## WTaBa2O6 [Fm-3m]
r2SCAN+U results
number of electrons in occupied 5p states per Ba atom: 5.9
band center ε_5p − E_VBM of occupied Ba states: -12.91 eV
number of electrons in occupied 5d states per Ta atom: 2.4
band center ε_5d − E_VBM of occupied Ta states: -5.80 eV
number of electrons in occupied 5d states per W atom: 3.9
band center ε_5d − E_VBM of occupied W states: -3.43 eV

## NbK2O2F3 [Pnma]
r²SCAN results
44 component of the elastic stiffness tensor in Voigt notation: 26.5 GPa
55 component of the elastic stiffness tensor in Voigt notation: 19.8 GPa
66 component of the elastic stiffness tensor in Voigt notation: 23.9 GPa

## CoFeAcSi2 [I-4m2]
r²SCAN results
shortest Co–Si bond length: 2.31 Å
shortest Fe–Si bond length: 2.31 Å
shortest Ac–Si bond length: 3.32 Å

## C7H9AgF4O4S2 [P-1]
r2SCAN+rVV10 results
44 component of the elastic stiffness tensor in Voigt notation: 5.0 GPa
55 component of the elastic stiffness tensor in Voigt notation: 12.0 GPa
66 component of the elastic stiffness tensor in Voigt notation: 5.3 GPa
14 component of the elastic stiffness tensor in Voigt notation: -1.1 GPa
15 component of the elastic stiffness tensor in Voigt notation: 5.3 GPa
16 component of the elastic stiffness tensor in Voigt notation: -1.5 GPa

## WAg3Cl8 [C222]
r2SCAN+U+rVV10 results
calculated minimum vertical gap between the valence and conduction bands: 0.70 eV
bandgap calculated with spin–orbit coupling (SOC): 0.49 eV

## Mg2IrAl3 [P63/mmc]
r²SCAN results
bandgap calculated with spin–orbit coupling (SOC): 0.00 eV

## Cu2NdNaF8 [I422]
r²SCAN results
conduction-band density-of-states effective mass: 31 m_e
300 K effective density of conduction-band states NC: 4.3e+21 cm⁻³
ΔE to next CB (same spin): 0.00 eV
effective mass of a hole (m*h): 40 m_e
hole DOS effective mass: 17 m_e
effective DOS Nv (T = 300 K): 1.8e+21 cm⁻³

## LaGdNi4In2 [Pmm2]
r²SCAN results
plasma frequency ωp: 3.57 eV
root mean square (RMS) electron velocity on the Fermi surface: 4.40 ×10⁵ m/s
resistivity–mean free path product (ρλ): 18.2 ×10⁻¹⁶ Ω m²
plasma frequency along the direction where it is lowest: 3.19 eV
ħω_p (max): 3.97 eV
resistivity × MFP along the best axis: 14.9 ×10⁻¹⁶ Ω m²

## C6H18Cl4N2Pd [P-1]
r2SCAN+rVV10 results
formation enthalpy: -0.40 eV atom⁻¹

## Np2PaNa3Se6 [C2/m], 237Np Mössbauer resonance
r2SCAN+rVV10 results
Np Mössbauer shift δ (w.r.t. NpAl2): 22 mm/s

## Ba3SrPt2O9 [P-3m1]
r²SCAN results
density of states at the Fermi level: 0.53 per eV per atom

## Ir3YGe2 [P6/mmm]
r²SCAN results
avg. Im ε_inter for λ from 800 to 2500 nm: 23

## PtY2GeSi [C2/m]
r²SCAN results
4d-projected local density of states at the Fermi level per eV per yttrium atom: 0.85
5d-projected local density of states at the Fermi level per eV per platinum atom: 0.28
4s-projected local density of states at the Fermi level per eV per germanium atom: 0.016
4p-projected local density of states at the Fermi level per eV per germanium atom: 0.19
3p-projected local density of states at the Fermi level per eV per silicon atom: 0.28

## Sc4Ru3Rh [I4/mmm], 99Ru Mössbauer spectrum
r²SCAN results
average isomer shift relative to Ru metal: -0.13 mm/s

## VTa3O8 [Cm]
r2SCAN+U results
highest spin moment in any atom-centred sphere: 2.00 μ_B

## ZnAu6Cr [P4/mmm]
r²SCAN results
ρλ figure of merit along the worst transport axis: 14.3 ×10⁻¹⁶ Ω m²